First-principles data

At the r2SCAN level, AgCoY<sub>4</sub> in #216 shows a nearest-neighbour bond length d(Y–Co) of 2.73 Å, a d<sub>NN</sub>(Ag–Ag) of 3.02 Å and a nearest-neighbour bond length d(Y–Ag) of 3.21 Å.
At the r2SCAN level, CdCaTl<sub>2</sub>F<sub>6</sub> in #123 shows a nearest-neighbour bond length d(Cd–F) of 2.19 Å, a nearest-neighbour bond length d(Ca–F) of 2.21 Å and a nearest-neighbour bond length d(Tl–F) of 3.09 Å.
At the r2SCAN level, Ag5Sn3 in Cmcm shows a d<sub>NN</sub>(Ag–Ag) of 2.81 Å and a nearest-neighbour bond length d(Ag–Sn) of 2.84 Å.
According to r2SCAN, CoFeTa<sub>2</sub> in #38 has a nearest-neighbour bond length d(Ta–Fe) of 2.53 Å and a nearest-neighbour bond length d(Ta–Co) of 2.54 Å.
At the r2SCAN level, In<sub>4</sub>PdNiSr<sub>2</sub> in #38 shows a nearest-neighbour bond length d(Ni–In) of 2.67 Å, a nearest-neighbour bond length d(Pd–In) of 2.79 Å, a nearest-neighbour bond length d(Sr–Ni) of 3.05 Å and a nearest-neighbour bond length d(Sr–Pd) of 3.07 Å.
At the r2SCAN level, MgScB in #166 shows a d<sub>NN</sub>(B–B) of 1.83 Å, a nearest-neighbour bond length d(Sc–B) of 2.50 Å and a d<sub>NN</sub>(Mg–Mg) of 3.17 Å.
According to r2SCAN, AgMn3Cr8S16 in R3m has a nearest-neighbour bond length d(Mn–S) of 2.36 Å, a nearest-neighbour bond length d(Cr–S) of 2.38 Å and a nearest-neighbour bond length d(Ag–S) of 2.45 Å.
According to r2SCAN, Ca3Cu2Al3 in Pnma has a nearest-neighbour bond length d(Cu–Al) of 2.52 Å, a nearest-neighbour bond length d(Ca–Al) of 3.02 Å and a nearest-neighbour bond length d(Ca–Cu) of 3.08 Å.
At the r2SCAN level, Na3Hg2 in P42/mnm shows a d<sub>NN</sub>(Hg–Hg) of 2.98 Å, a nearest-neighbour bond length d(Na–Hg) of 3.07 Å and a d<sub>NN</sub>(Na–Na) of 3.13 Å.
According to r2SCAN, Al<sub>2</sub>Ni<sub>7</sub>Ca<sub>3</sub> in #166 has a nearest-neighbour bond length d(Ni–Al) of 2.40 Å, a d<sub>NN</sub>(Ni–Ni) of 2.48 Å, a nearest-neighbour bond length d(Ca–Ni) of 2.93 Å and a nearest-neighbour bond length d(Ca–Al) of 2.98 Å.
According to r2SCAN, LuIrGe in Pnma has a nearest-neighbour bond length d(Ir–Ge) of 2.52 Å and a nearest-neighbour bond length d(Lu–Ge) of 2.90 Å.
According to r2SCAN, Au<sub>7</sub>Ca<sub>3</sub>Si<sub>4</sub> in #12 has a nearest-neighbour bond length d(Au–Si) of 2.48 Å and a nearest-neighbour bond length d(Ca–Si) of 3.07 Å.
According to r2SCAN, Sn<sub>2</sub>Ca<sub>5</sub> in #66 has a nearest-neighbour bond length d(Ca–Sn) of 3.14 Å.
At the r2SCAN level, GaZn<sub>2</sub>Pt<sub>3</sub> in #164 shows a nearest-neighbour bond length d(Pt–Ga) of 2.63 Å and a nearest-neighbour bond length d(Pt–Zn) of 2.63 Å.
At the r2SCAN level, Au2CuAl in I-4m2 shows a nearest-neighbour bond length d(Au–Al) of 2.70 Å and a nearest-neighbour bond length d(Au–Cu) of 2.70 Å.
At the r2SCAN level, MgZr4C3 in R-3m shows a nearest-neighbour bond length d(Zr–C) of 2.25 Å and a nearest-neighbour bond length d(Mg–Zr) of 3.32 Å.
According to r2SCAN, FeMnHf in #74 has a d<sub>NN</sub>(Fe–Fe) of 2.46 Å, a nearest-neighbour bond length d(Mn–Fe) of 2.49 Å and a nearest-neighbour bond length d(Hf–Fe) of 2.89 Å.
At the r2SCAN level, SrMg2Ag4 in I4/mmm shows a d<sub>NN</sub>(Ag–Ag) of 2.80 Å, a d<sub>NN</sub>(Mg–Mg) of 2.85 Å and a nearest-neighbour bond length d(Sr–Ag) of 3.13 Å.
At the r2SCAN level, Pd8SnP2 in C2/m shows a nearest-neighbour bond length d(Pd–P) of 2.33 Å and a nearest-neighbour bond length d(Pd–Sn) of 2.68 Å.
At the r2SCAN level, ZrRbCs<sub>2</sub>OF<sub>5</sub> in #107 shows a nearest-neighbour bond length d(Zr–O) of 1.86 Å, a nearest-neighbour bond length d(Zr–F) of 2.07 Å, a nearest-neighbour bond length d(Rb–F) of 2.68 Å and a nearest-neighbour bond length d(Cs–F) of 3.26 Å.
At the r2SCAN level, Zn<sub>3</sub>Au<sub>4</sub>Mn<sub>2</sub> in #12 shows a d<sub>NN</sub>(Zn–Zn) of 2.61 Å, a nearest-neighbour bond length d(Au–Zn) of 2.62 Å and a nearest-neighbour bond length d(Mn–Au) of 2.75 Å.
According to r²SCAN+rVV10, C<sub>30</sub>H<sub>24</sub>Cl<sub>2</sub>N<sub>8</sub>O<sub>2</sub> in #2 has a nearest-neighbour bond length d(H–O) of 1.05 Å, a nearest-neighbour bond length d(C–H) of 1.08 Å, a nearest-neighbour bond length d(C–N) of 1.16 Å, a d<sub>NN</sub>(C–C) of 1.36 Å and a nearest-neighbour bond length d(C–Cl) of 1.74 Å.
According to r2SCAN, TiV5Mo4 in P4/mmm has a nearest-neighbour bond length d(V–Mo) of 2.61 Å and a nearest-neighbour bond length d(Ti–V) of 2.74 Å.
At the r2SCAN level, PuMnAc<sub>2</sub>S<sub>6</sub> in #148 shows a nearest-neighbour bond length d(Mn–S) of 2.51 Å, a nearest-neighbour bond length d(Pu–S) of 2.67 Å and a nearest-neighbour bond length d(Ac–S) of 2.97 Å.